r2SCAN+rVV10 predicts that NiYRbS3 in P2_1/m has an electron effective mass for density of states calculations of 2.8 m0, a N_c at room temperature of 1.2e+20 cm^-3, an energy difference from the first conduction band to the next with the same spin of 0.26 eV, a hole effective mass of 2.0 m0, a DOS effective mass m*_DOS (holes) of 6.0 m0 and a 300 K effective density of valence-band states N_V of 3.7e+20 cm^-3.

r2SCAN predicts that SrBa2Si6O12N2 in P-3 has an electron effective mass for density of states calculations of 0.49 m0, a N_c at room temperature of 8.7e+18 cm^-3, a spacing of the two lowest CBs of 1.34 eV, a hole effective mass of 3.6 m0, a DOS effective mass m*_DOS (holes) of 3.4 m0 and a 300 K effective density of valence-band states N_V of 1.6e+20 cm^-3.

r2SCAN gives AcAgOS in P4/nmm an electron effective mass for density of states calculations of 0.30 m0, a N_c at room temperature of 4e+18 cm^-3, a spacing of the two lowest CBs of 1.70 eV, a hole effective mass of 0.90 m0, a DOS effective mass m*_DOS (holes) of 1.7 m0 and a 300 K effective density of valence-band states N_V of 5.4e+19 cm^-3.

r2SCAN+rVV10 predicts that KThCl5 in C2/c has an electron effective mass for density of states calculations of 18 m0, a N_c at room temperature of 1.9e+21 cm^-3, a spacing of the two lowest CBs of 0.00 eV, a hole effective mass of 10 m0, a DOS effective mass m*_DOS (holes) of 14 m0 and a 300 K effective density of valence-band states N_V of 1.3e+21 cm^-3.

r2SCAN gives Ge2N3H in Cmc2_1 an electron effective mass for density of states calculations of 0.31 m0, a N_c at room temperature of 4.3e+18 cm^-3, a spacing of the two lowest CBs of 1.81 eV, a hole effective mass of 1.8 m0, a DOS effective mass m*_DOS (holes) of 2.4 m0 and a 300 K effective density of valence-band states N_V of 9.4e+19 cm^-3.

r2SCAN gives MgRhAsO6 in P-31c an electron effective mass for density of states calculations of 16 m0, a N_c at room temperature of 1.6e+21 cm^-3, an energy difference from the first conduction band to the next with the same spin of 0.00 eV, a hole effective mass of 1.3 m0, a DOS effective mass m*_DOS (holes) of 2.9 m0 and a 300 K effective density of valence-band states N_V of 1.2e+20 cm^-3.

r2SCAN gives CsVMoO6 in P3 an electron effective mass for density of states calculations of 8.7 m0, a N_c at room temperature of 6.4e+20 cm^-3, a spacing of the two lowest CBs of 0.24 eV, a hole effective mass of 4.5 m0, a DOS effective mass m*_DOS (holes) of 5.8 m0 and a 300 K effective density of valence-band states N_V of 3.5e+20 cm^-3.

r2SCAN predicts that ScNa3As2Se6 in C2/m has an electron effective mass for density of states calculations of 1.5 m0, a N_c at room temperature of 4.5e+19 cm^-3, a spacing of the two lowest CBs of 0.34 eV, a hole effective mass of 0.53 m0, a DOS effective mass m*_DOS (holes) of 1.4 m0 and a 300 K effective density of valence-band states N_V of 4.1e+19 cm^-3.

r2SCAN+rVV10 gives BeLi2I4 in I-42m an electron effective mass for density of states calculations of 0.53 m0, a N_c at room temperature of 9.8e+18 cm^-3, a spacing of the two lowest CBs of 0.35 eV, a hole effective mass of 3.0 m0, a DOS effective mass m*_DOS (holes) of 8.7 m0 and a 300 K effective density of valence-band states N_V of 6.5e+20 cm^-3.

r2SCAN predicts that CuBSe2 in Pna2_1 has an electron effective mass for density of states calculations of 1.4 m0, a N_c at room temperature of 4.1e+19 cm^-3, a spacing of the two lowest CBs of 0.33 eV, a hole effective mass of 0.52 m0, a DOS effective mass m*_DOS (holes) of 0.68 m0 and a 300 K effective density of valence-band states N_V of 1.4e+19 cm^-3.

r2SCAN gives NaKRb2H4 in Cmcm an electron effective mass for density of states calculations of 1.7 m0, a N_c at room temperature of 5.4e+19 cm^-3, a spacing of the two lowest CBs of 0.45 eV, a hole effective mass of 2.2 m0, a DOS effective mass m*_DOS (holes) of 2.6 m0 and a 300 K effective density of valence-band states N_V of 1.1e+20 cm^-3.

r2SCAN+rVV10 gives Cs2CdBrCl3 in Immm an electron effective mass for density of states calculations of 0.54 m0, a N_c at room temperature of 9.9e+18 cm^-3, a spacing of the two lowest CBs of 2.01 eV, a hole effective mass of 0.84 m0, a DOS effective mass m*_DOS (holes) of 1.9 m0 and a 300 K effective density of valence-band states N_V of 6.6e+19 cm^-3.